Simulation summary

zinc-blende AlP (space group F-43m, no. 216), point defect Ta_{i} by DD-RSH-CAM → r_min(Ta–P), charge state q = +3 2.58 Å, r_min(Ta–Al), charge state q = +2 2.61 Å, r_min(Ta–Al), charge state q = +1 2.53 Å, r_min(Ta–Al), charge state q = 0 2.52 Å